DFT results

Calculations on an O atom (bonded to 4 In; 3.39 Å from the defect) at an O vacancy (charge 0; the missing O was bonded to 1 In, 1 Ga and 1 Zn; nearest metals Ga at 1.5 Å, Zn at 1.8 Å, In at 1.8 Å, In at 3.4 Å and Zn at 3.4 Å) in a-InGaZnO4 model prepared by cooling at 3 K/ps with LAK on r2SCAN geometries (remark: such values missed their lab check; a learned potential made the glass; the sign means little, as η is near 1) yield a quadrupole coupling C_Q of ¹⁷O of 1.76 MHz.